{"formula": "NaMg2Al2SbTe4", "sg": "C2", "xc": "r2SCAN+rVV10", "magnetic moment per atom [μ_B/atom]": 0.0}
{"formula": "half-Heusler TaCoSn", "sg": "F-43m", "xc": "r2SCAN", "magnetic moment per atom [μ_B/atom]": 0.0}
{"formula": "RaTiN2", "sg": "P21/c", "xc": "r2SCAN+rVV10", "magnetic moment per atom [μ_B/atom]": 0.0}
{"formula": "Hf3TaMo4C8", "sg": "P2/m", "xc": "r2SCAN", "magnetic moment per atom [μ_B/atom]": 0.0}
{"formula": "Tb3Mg2B4", "sg": "P-3m1", "xc": "r2SCAN+rVV10", "remark": "4f moments left out", "magnetic moment per atom [μ_B/atom]": 0.0}
{"formula": "La2CuN2", "sg": "I4/mmm", "xc": "r2SCAN", "magnetic moment per atom [μ_B/atom]": 0.0}
{"formula": "Ba2Sr2In2N", "sg": "I41/amd", "xc": "r2SCAN+rVV10", "remark": "the magnetic order is undecided", "magnetic moment per atom [μ_B/atom]": 0.1}
{"formula": "Nb3Ir3Pt2", "sg": "P42/n", "xc": "r2SCAN", "magnetic moment per atom [μ_B/atom]": 0.0}
{"formula": "Nb4Fe5Ni2Si", "sg": "C2/m", "xc": "r2SCAN", "magnetic moment per atom [μ_B/atom]": 0.0}
{"formula": "Pb8Zr5Ti3O24", "sg": "Pm", "xc": "HSE06", "magnetic moment per atom [μ_B/atom]": 0.0}
{"formula": "BeGa2GeAs4", "sg": "I-42m", "xc": "HSE06", "magnetic moment per atom [μ_B/atom]": 0.0}
{"formula": "CsRhPtGe2", "sg": "I-4m2", "xc": "r2SCAN", "magnetic moment per atom [μ_B/atom]": 0.0}
{"formula": "K2Ba", "sg": "P63/mmc", "xc": "r2SCAN+rVV10", "remark": "the magnetic order is undecided", "magnetic moment per atom [μ_B/atom]": 0.1}
{"formula": "ZnGa5HfN7", "sg": "Cm", "xc": "r2SCAN", "magnetic moment per atom [μ_B/atom]": 0.0}
{"formula": "Hg3CdIn2O4(BO3)2", "sg": "Pbam", "xc": "r2SCAN", "magnetic moment per atom [μ_B/atom]": 0.0}
{"formula": "SrY4Si3O13", "sg": "P21/m", "xc": "r2SCAN", "magnetic moment per atom [μ_B/atom]": 0.0}
{"formula": "Y8(CN2)3N6", "sg": "P21/m", "xc": "HSE06", "magnetic moment per atom [μ_B/atom]": 0.0}
{"formula": "CuMgGaSe3", "sg": "Cc", "xc": "rev-vdW-DF2", "magnetic moment per atom [μ_B/atom]": 0.0}
{"formula": "KGaTi2O6", "sg": "C2/c", "xc": "r2SCAN+rVV10", "magnetic moment per atom [μ_B/atom]": 0.0}
{"formula": "FeSe2", "sg": "Pbca", "xc": "r2SCAN+rVV10", "magnetic moment per atom [μ_B/atom]": 0.0}
{"formula": "BiRuS", "sg": "P213", "xc": "r2SCAN", "magnetic moment per atom [μ_B/atom]": 0.0}
{"formula": "Ba2Ti3NbAs4O2", "sg": "Cmmm", "xc": "r2SCAN", "magnetic moment per atom [μ_B/atom]": 0.0}
{"formula": "YbNiInGa", "sg": "Pnma", "xc": "r2SCAN", "magnetic moment per atom [μ_B/atom]": 0.0}
{"formula": "Au7In8Se16I", "sg": "Pmm2", "xc": "HSEsol", "magnetic moment per atom [μ_B/atom]": 0.0}